Task: estimate the DFT-LDA result for a nanosheet of 3R-MoSSe [#160] (2-layer) (remark: doubtful).
Answer: VBM depth below vacuum 4.51 eV

Task: estimate the DFT (PBEsol) result for a neutral copper vacancy in 2H-CuInO2 (32-atom simulation cell) (remark: doubtful).
Answer: total spin moment per cell 1 μB

Task: estimate the WC result for the (110) face of body-centered cubic Ta (18.6 Å thick) (remark: doubtful: it includes the strain energy of another functional's geometry).
Answer: surface energy per unit area 2.55 J/m²
Measurements on Ta (bcc, Im-3m) find a mean surface energy of 2.8 J/m².

Task: estimate the DFT (PBEsol) result for La4CuPtO8 [#65].
Answer: cell volume per atom 14.3 Å³/atom